With DFT (PBE), we obtain for Cl substituting for N in MoW2N3 [R32] (1 in 12) a D(E) averaged from about 0.4 eV below to about 0.4 eV above E$_{F}$ of 0.509 states/eV per atom.